Computed values

BaPbLaPO$_{6}$ (space group F$\bar{4}$3m, No. 216) was studied in RPBE, where its ΔE$_{f}$ equals -2.15 eV per atom.
Mn$_{2}$P$_{2}$As$_{3}$Br$_{3}$ (space group P31m, No. 157) was studied in vdW-DF-cx (remark: doubtful: it includes the strain energy of another functional's geometry), where its ΔE$_{f}$ equals -0.23 eV per atom.
Within DFT (PBEsol), InGaTe2 (space group R-3m) is found to have a ΔE$_{f}$ of -0.26 eV per atom.
Within DFT-LDA, Rb2ScInF6 (space group Fm-3m) (remark: doubtful: it includes the strain energy of another functional's geometry) is found to have a ΔE$_{f}$ of -3.20 eV per atom.
MoSi$_{4}$C$_{5}$ (space group P3m1, No. 156) was studied in PET-MAD-S 1.6 (machine-learned potential), where its ΔE$_{f}$ equals -0.10 eV per atom.
TiTaNbMo$_{3}$ (space group Cmm2, No. 35) was studied in DFT (PBE) (remark: doubtful: it includes the strain energy of another functional's geometry), where its ΔE$_{f}$ equals -0.04 eV per atom.
YAlO3 (space group Pnma) was studied in DFT (PBEsol), where its ΔE$_{f}$ equals -3.44 eV per atom. Experimentally, it has a formation enthalpy of -1813.4 kJ/mol (perovskite, 298 K).
Within DFT (PBE), WMoSi$_{4}$ (space group Pmmn, No. 59) is found to have a ΔE$_{f}$ of -0.42 eV per atom.
Within DFT-LDA, AlTaO4 (space group C2/m) (remark: doubtful: it includes the strain energy of another functional's geometry) is found to have a ΔE$_{f}$ of -3.35 eV per atom.
Mg$_{2}$GeSiO$_{6}$ (space group R3, No. 146) was studied in MACE-MPA-0 (machine-learned potential), where its ΔE$_{f}$ equals -2.57 eV per atom.
Within DFT-LDA, La3YSe4 (space group Pm-3m) is found to have a ΔE$_{f}$ of -1.99 eV per atom.
Within PET-OMAD-S (machine-learned potential), Ca$_{2}$GaSb (space group Amm2, No. 38) is found to have a ΔE$_{f}$ of -0.74 eV per atom.